DFT results

a Si dangling bond backed by two O and one Si near the SiO2/Si(110) interface (1.4 Å into the amorphous SiO2 from interface 1, total charge 0, reaction: Si• + NH3 → Si-NH2 + H) was studied in HSE06 (remark: one path at one site in one model; the released atom ends up bonded, not free; an end point may not be fully relaxed; the path dips below its end; not checked against measurements), where its reaction energy (final less initial state) equals -0.47 eV. Within HSE06, an N dangling bond (backed by two Si and one Al) near the interface of Si3N4 on the polar faces of Al0.25Ga0.75N (1.2 Å into the amorphous Si3N4 from interface 1, the metal face, (0001), of Al0.25Ga0.75N against Si3N4, total charge 0, reaction: N• + H2 → N-H + H) (remark: one path at one site in one model; the released atom ends up bonded, not free; an end point may not be fully relaxed; the start is hardly a minimum; the path dips below its end; not checked against measurements) is found to have a reaction energy (final less initial state) of -0.70 eV. an O vacancy near the interface of m-HfO2(001) on a-SiO2 (2.2 Å into the amorphous SiO2 from interface 1, total charge 0, reaction: among the atoms of Si-Si + a free H atom, a step that breaks Si-Si and Si-O and forms Si-H) was studied in RPBE (remark: one path at one site in one model; the start is hardly a minimum; not checked against measurements), where its reaction energy (final less initial state) equals -1.10 eV. an O dangling bond (backed by one Si) near the interface of SiO2 on Si0.75Ge0.25(001) strained to Si (5.3 Å into the amorphous SiO2 from interface 1, total charge 0, reaction: O-H + H′2 → O-H′ + HH′) was studied in r2SCAN (remark: one path at one site in one model; the reactants have a lower arrangement; the products have a lower arrangement; the same calculation in HSE06 missed its lab check), where its reaction energy (final less initial state) equals -0.07 eV. a regular Hf-O bond near the interface of orthorhombic Hf0.5Zr0.5O2(100) on amorphous SiO2 (0.2 Å into the orthorhombic Hf0.5Zr0.5O2 from interface 1, total charge 0, reaction: among the atoms of Hf-O + H2O, a step that breaks Hf-O, O-Si and O-H and forms O-H) was studied in r2SCAN (remark: one path at one site in one model; not checked against measurements), where its reaction energy (final less initial state) equals 0.22 eV. Within RPBE, a two-Si-backed N dangling-bond trap near Si3N4 on polar-face GaN (4.8 Å into the amorphous Si3N4 from interface 2, the N face, (000-1), of GaN against Si3N4, total charge 0, reaction: N-H + H′2 → N-H′ + HH′) (remark: one path at one site in one model; not checked against measurements) is found to have a reaction energy (final less initial state) of 0.00 eV. an O vacancy near the interface of amorphous HfO2 on amorphous In2O3 (1.0 Å into the amorphous HfO2 from interface 1, total charge 0, reaction: the O vacancy + H2 → 2 H on its cations) was studied in HISS (remark: one path at one site in one model; an end point may not be fully relaxed; may include a change elsewhere in the stack; the path dips below its start; not checked against measurements), where its reaction energy (final less initial state) equals -1.29 eV. Within r2SCAN, a regular Al-O bond near the interface of Al2O3 on cation-terminated In0.5Ga0.5As(001) (1.3 Å into the amorphous Al2O3 from interface 1, the upper cation-terminated (001) face of In0.5Ga0.5As against Al2O3, total charge 0, reaction: among the atoms of Al-O + H2, a step that breaks Ga-O, O-Al, O-Al and H-H and forms Ga-H, In-O and O-H) (remark: one path at one site in one model; the start differs between HSE06 and r2SCAN; not checked against measurements) is found to have a reaction energy (final less initial state) of 0.85 eV. a Ga dangling bond (backed by three N) near the interface of SiO2 on GaN(1-100) (0.7 Å into the GaN from interface 1, total charge 0, reaction: Ga• + H2 → Ga-H + H) was studied in LC-ωPBE (remark: one path at one site in one model; the end was held apart, and is no minimum; not checked against measurements), where its reaction energy (final less initial state) equals 0.81 eV. Within r²SCAN+rVV10, an O vacancy near the interface of HfO2/SiO2 on the (001) surface of Si (0.3 Å into the Si from interface 1, the upper (001) face of Si against SiO2, total charge 0, reaction: among the atoms of Si-Si + HCl, a step that breaks Si-Si, Hf-Cl and O-H and forms Si-H, Si-Cl and Si-H) (remark: one path at one site in one model; an end point may not be fully relaxed; the path dips below its end; not checked against measurements) is found to have a reaction energy (final less initial state) of 1.08 eV. a regular C-C bond near the interface of SiO2 on the polar faces of 4H-SiC (model 4) (1.1 Å into the 4H-SiC from interface 1, the Si face, (0001), of 4H-SiC against SiO2, total charge +1, reaction: among the atoms of C-H-C, a step that breaks C-H and forms C-C and O-H) was studied in r2SCAN (remark: one path at one site in one model; the products have a lower arrangement; not checked against measurements), where its reaction energy (final less initial state) equals 0.25 eV. Within r2SCAN, V_O defect in the interface region of a-Al2O3 on a-InGa3Zn2O8 (5.2 Å into the amorphous Al2O3 from interface 1, total charge +2, reaction: H in the O vacancy + H on a nearby anion → the vacancy + H2) (remark: one path at one site in one model; the H2 is bound to the site; the reactants have a lower arrangement; the products have a lower arrangement; not checked against measurements) is found to have a reaction energy (final less initial state) of 0.97 eV. Within r2SCAN, an O vacancy near the interface of amorphous Al2O3 on amorphous InGaZnO4 (1.2 Å into the amorphous Al2O3 from interface 1, total charge +1, reaction: H in the O vacancy → the vacancy + H on a nearby anion) (remark: one path at one site in one model; the reactants have a lower arrangement; the products have a lower arrangement; not checked against measurements) is found to have a reaction energy (final less initial state) of 1.01 eV. a regular O atom near the interface of amorphous Al2O3 on β-Ga2O3(-201) (5.4 Å into the amorphous Al2O3 from interface 2, total charge +1, reaction: O-H → H on another O, sought towards the channel's middle) was studied in HISS (remark: one path at one site in one model; the reactants have a lower arrangement; the products have a lower arrangement; not checked against measurements), where its reaction energy (final less initial state) equals 0.51 eV. regular Ga-O bond near the a-HfO2/a-InGa3Zn2O8 interface (2.2 Å into the amorphous InGa3Zn2O8 from interface 1, total charge 0, reaction: Ga-O + HF → Ga-F + H-O) was studied in HISS (remark: one path at one site in one model; the bonds that change differ from those named; an end point may not be fully relaxed; the path dips below its start; the path dips below its end; the products have a lower arrangement; not checked against measurements), where its reaction energy (final less initial state) equals 0.16 eV. Within HISS, regular bond between two silicon atoms near the Si(001)/Si4O5N2 interface (0.1 Å into the amorphous Si4O5N2 from interface 2, total charge 0, reaction: among the atoms of Si-Si + H2O, a step that breaks Si-Si and O-H and forms Si-H, Si-O and Si-H) (remark: one path at one site in one model; not checked against measurements) is found to have a reaction energy (final less initial state) of 1.64 eV. Within r2SCAN, an unsaturated bond on a C atom bonded to three Si atoms, close to the interface of Al2O3 on 4H-SiC(0001) (0.9 Å into the 4H-SiC from interface 2, the C face, (000-1), of 4H-SiC against Al2O3, total charge +1, reaction: among the atoms of C-H + H in a bond of the channel, a step that breaks C-Si, C-H and Al-H and forms C-H and C-Al) (remark: one path at one site in one model; the reactants have a lower arrangement; the products have a lower arrangement; the same calculation in HSE06 missed its lab check) is found to have a reaction energy (final less initial state) of 1.02 eV. Within r2SCAN, a near-interface Ge dangling bond backed by three Ge, HfO2 on Ge(001) (0.7 Å into the Ge from interface 2, the lower (001) face of Ge against HfO2, total charge 0, reaction: Ge• + H2 → Ge-H + H) (remark: one path at one site in one model; the released atom ends up bonded, not free; an end point may not be fully relaxed; the path dips below its end; not checked against measurements) is found to have a reaction energy (final less initial state) of 0.31 eV. V_O defect in the interface region of a-HfO2 on a-InGaZn4O7 (1.8 Å into the amorphous HfO2 from interface 2, total charge +1, reaction: H in the O vacancy → the vacancy + H on a nearby anion) was studied in r2SCAN (remark: one path at one site in one model; the products have a lower arrangement; not checked against measurements), where its reaction energy (final less initial state) equals -0.36 eV. Ge dangling-bond defect of the Ge_2O≡Ge type near the interface of GeO2 on Ge(001) (0.9 Å into the Ge from interface 1, total charge 0, reaction: Ge-H + H′2 → Ge-H′ + HH′) was studied in HISS (remark: one path at one site in one model; an end point may not be fully relaxed; not checked against measurements), where its reaction energy (final less initial state) equals -0.16 eV. an O vacancy near the interface of amorphous Al2O3 on amorphous SiO2 (6.1 Å into the amorphous SiO2 from interface 1, total charge 0, reaction: among the atoms of Si-Si + H2, a step that breaks H-H and forms Si-H and Si-H) was studied in r2SCAN (remark: one path at one site in one model; may include a change elsewhere in the stack; not checked against measurements), where its reaction energy (final less initial state) equals -2.95 eV. V_O near the a-SiO2/a-InGaZnO4 interface, model 2 (2.1 Å into the amorphous InGaZnO4 from interface 2, total charge +1, reaction: H in the O vacancy → the vacancy + H on a nearby anion) was studied in HSE06 (remark: one path at one site in one model; an end point may not be fully relaxed; may include a change elsewhere in the stack; the path dips below its start; the reactants have a lower arrangement; the end differs between HSE06 and r2SCAN; not checked against measurements), where its reaction energy (final less initial state) equals -0.71 eV. regular Ga-O bond near the a-HfO2/a-InGaZnO4 interface (1.4 Å into the amorphous InGaZnO4 from interface 1, total charge 0, reaction: among the atoms of Ga-O + HF, a step that breaks Ga-O, In-O, In-O, In-O, In-F, In-O, In-O, Zn-O, Zn-O, O-Hf, O-Hf and Hf-O and forms Ga-F, Ga-O, Ga-O, Ga-O, In-O, In-O, In-O, In-O, Zn-O, O-Hf, Hf-O, Hf-O and Hf-H) was studied in r²SCAN+rVV10 (remark: one path at one site in one model; may include a change elsewhere in the stack; not checked against measurements), where its reaction energy (final less initial state) equals 1.15 eV. threefold-coordinated Si with back bonds to one Ge, one O and one Si near the interface of HfO2/SiO2 on Si-strained Si0.75Ge0.25(001) (0.6 Å into the Si0.75Ge0.25 from interface 1, the upper (001) face of Si0.75Ge0.25 against SiO2, total charge 0, reaction: Si• + H2S → Si-SH + H) was studied in RPBE (remark: one path at one site in one model; the released atom ends up bonded, not free; not checked against measurements), where its reaction energy (final less initial state) equals -0.11 eV. Within LC-ωPBE, a near-interface N dangling bond back-bonded to three Al atoms in Al2O3/Al0.25Ga0.75N(0001) (1.1 Å into the Al0.25Ga0.75N from interface 2, the N face, (000-1), of Al0.25Ga0.75N against Al2O3, total charge 0, reaction: N• + H2 → N-H + H) (remark: one path at one site in one model; the start was held apart, and is no minimum; the H2 is bound to the site; the released atom ends up bonded, not free; not checked against measurements) is found to have a reaction energy (final less initial state) of -0.89 eV. a near-interface Si dangling bond backed by three Si, HfO2 on Si(001) (0.7 Å into the Si from interface 2, the lower (001) face of Si against HfO2, total charge 0, reaction: Si• + NH3 → Si-NH2 + H) was studied in HSE06 (remark: one path at one site in one model; the released atom ends up bonded, not free; not checked against measurements), where its reaction energy (final less initial state) equals -0.08 eV. Within RPBE, regular Zn-O bond near the a-Al2O3/a-InGaZn4O7 interface (0.1 Å into the amorphous InGaZn4O7 from interface 2, total charge 0, reaction: Zn-O + H2O → Zn-OH + H-O) (remark: one path at one site in one model; the bonds that change differ from those named; an end point may not be fully relaxed; the path dips below its end; not checked against measurements) is found to have a reaction energy (final less initial state) of 0.60 eV. Within r2SCAN, an As dangling bond (backed by two Ga and one As) near the interface of Al2O3 on As-terminated GaAs(001) (1.2 Å into the GaAs from interface 1, the upper As-terminated (001) face of GaAs against Al2O3, total charge 0, reaction: As• + H2 → As-H + H) (remark: one path at one site in one model; the released atom ends up bonded, not free; not checked against measurements) is found to have a reaction energy (final less initial state) of 0.23 eV. Si dangling-bond defect of the Si_2O≡Si type near the interface of Al2O3 on Si(001) (0.6 Å into the Si from interface 1, the upper (001) face of Si against Al2O3, total charge 0, reaction: Si-H → bare Si + H in a nearby bond) was studied in RPBE (remark: one path at one site in one model; the same calculation in HSE06 missed its lab check), where its reaction energy (final less initial state) equals 1.91 eV. a Si dangling bond (backed by three Si) near the interface of Si2N2O on Si(001) (1.0 Å into the Si from interface 2, total charge 0, reaction: Si• + HF → Si-F + H) was studied in r²SCAN+rVV10 (remark: one path at one site in one model; the released atom ends up bonded, not free; not checked against measurements), where its reaction energy (final less initial state) equals -0.58 eV.